Simulation summary

The initial uptake of tricarbonyl(2,3-dimethylbutadiene)ruthenium after the inhibitor trimethoxy(propyl)silane (100 Pa; a full layer wherever it stays) on bare TiN(100) versus amorphous Si3N4 with 4.3 NH2 and 4.3 NH per nm² (precursor at 10 Pa) was studied in transition-state theory on rev-vdW-DF2//r2SCAN+rVV10 (no better than guessing on published processes) (remark: this method missed its lab check on sticking probabilities; first steps on ideal surfaces, not a film's selectivity; one patch of a glass that a learned potential made; the limits are for a further step that takes 1 s or no time; the slab has a lower form; this approach missed its lab check on selectivity), where its lower limit of log10 of the uptake rate on TiN(100) over that on Si3N4 at 150 °C equals 15.7, its lower limit of log10 of the uptake rate on TiN(100) over that on Si3N4 at 250 °C equals 12.1, its lower limit of log10 of the uptake rate on TiN(100) over that on Si3N4 at 350 °C equals 9.7, its upper end of the estimated range of log10 of the TiN(100)-to-Si3N4 uptake rate ratio at 150 °C equals 17.1, its upper end of the estimated range of log10 of the TiN(100)-to-Si3N4 uptake rate ratio at 250 °C equals 13.4 and its upper end of the estimated range of log10 of the TiN(100)-to-Si3N4 uptake rate ratio at 350 °C equals 10.9.